crystal  space group  method  result
Tl2PbHgBr4  C2/m  r²SCAN+rVV10 shifted to the HSE06 gap  zero-frequency electronic refractive index 2.41; electronic part of the relative permittivity (εel) 5.81; refractive index at 589 nm 2.60; long-wavelength birefringence 0.139; refractive-index anisotropy at 589 nm 0.204; energy at which direct absorption first reaches 1 per micrometre 2.76 eV
MgCu2Rb3Cl9  P-3m1, No. 164  r²SCAN shifted to the HSE06 gap  zero-frequency electronic refractive index 2.75; electronic part of the relative permittivity (εel) 7.54; refractive index at 589 nm 0.83; long-wavelength birefringence 0.607; refractive-index anisotropy at 589 nm 1.277; energy at which direct absorption first reaches 1 per micrometre 1.10 eV
C2H3MnN9O  P2_1/c, No. 14  r²SCAN+rVV10 shifted to the HSE06 gap  zero-frequency electronic refractive index 1.79; electronic part of the relative permittivity (εel) 3.19; refractive index at 589 nm 1.82; long-wavelength birefringence 0.313; refractive-index anisotropy at 589 nm 0.330; Abbe number 37
La4N2Te2S  C2/m, No. 12  r²SCAN+rVV10 shifted to the HSE06 gap  zero-frequency electronic refractive index 2.74; electronic part of the relative permittivity (εel) 7.52; refractive index at 589 nm 2.91; long-wavelength birefringence 0.096; refractive-index anisotropy at 589 nm 0.576; energy at which direct absorption first reaches 1 per micrometre 1.62 eV
Na3SbO9P2  P2_12_12_1, No. 19  r²SCAN shifted to the HSE06 gap  zero-frequency electronic refractive index 1.58; electronic part of the relative permittivity (εel) 2.51; refractive index at 589 nm 1.60; long-wavelength birefringence 0.021; refractive-index anisotropy at 589 nm 0.022; Abbe number 54
Rb3BiAs2O8  P-3m1, No. 164  r²SCAN shifted to the HSE06 gap  zero-frequency electronic refractive index 1.78; electronic part of the relative permittivity (εel) 3.18; refractive index at 589 nm 1.82; long-wavelength birefringence 0.020; refractive-index anisotropy at 589 nm 0.021; Abbe number 32
ZnAlF5·2H2O  Imma  r²SCAN shifted to the HSE06 gap  zero-frequency electronic refractive index 1.43; electronic part of the relative permittivity (εel) 2.03; refractive index at 589 nm 1.43; long-wavelength birefringence 0.038; refractive-index anisotropy at 589 nm 0.039; Abbe number 110
AsF3 (arsenic(III) fluoride)  Pna2_1, No. 33  r²SCAN+rVV10 shifted to the HSE06 gap  zero-frequency electronic refractive index 1.57; electronic part of the relative permittivity (εel) 2.47; refractive index at 589 nm 1.59; long-wavelength birefringence 0.035; refractive-index anisotropy at 589 nm 0.040; Abbe number 48
C6H5N2Cl  P-1, No. 2  r²SCAN+rVV10 shifted to the HSE06 gap  zero-frequency electronic refractive index 1.81; electronic part of the relative permittivity (εel) 3.28; refractive index at 589 nm 1.88; long-wavelength birefringence 0.453; refractive-index anisotropy at 589 nm 0.490; Abbe number 14
TlBiMgBr6  P-31c  r²SCAN+rVV10 shifted to the HSE06 gap  zero-frequency electronic refractive index 2.08; electronic part of the relative permittivity (εel) 4.34; refractive index at 589 nm 2.19; long-wavelength birefringence 0.033; refractive-index anisotropy at 589 nm 0.038; Abbe number 14
Zn2La2SbAsO2  P4mm, No. 99  r²SCAN shifted to the HSE06 gap  zero-frequency electronic refractive index 3.09; electronic part of the relative permittivity (εel) 9.53; refractive index at 589 nm 3.55; long-wavelength birefringence 0.181; refractive-index anisotropy at 589 nm 0.352; energy at which direct absorption first reaches 1 per micrometre 2.19 eV
UCuCl6  C2/m, No. 12  r²SCAN+rVV10 shifted to the HSE06 gap  zero-frequency electronic refractive index 2.29; electronic part of the relative permittivity (εel) 5.25; refractive index at 589 nm 2.96; long-wavelength birefringence 0.550; refractive-index anisotropy at 589 nm 2.228; energy at which direct absorption first reaches 1 per micrometre 1.76 eV